Calculated properties

Si2CGe [P-4m2], at 7.5 GPa / r²SCAN / volume strain ε_V: -5.295 %
BaCu2GeS4 [P3121], at p = 3 GPa / r²SCAN / volume strain ε_V: -4.178 %
ZrVBr6 [P-31m], at 3 GPa / r2SCAN+D3(BJ) / volume strain ε_V: -12.78 %
CaMg2Bi2 [P-3m1], at p = 1 GPa / r²SCAN / volume strain ε_V: -2.419 %